First-principles data

formula & space group & functional & lowest optical phonon at the zone centre (negative if imaginary) [cm⁻¹] \\
\hline
Pd2ReTi3 & P4/mmm & hybrid DFT (HSE06) & 58.03 \\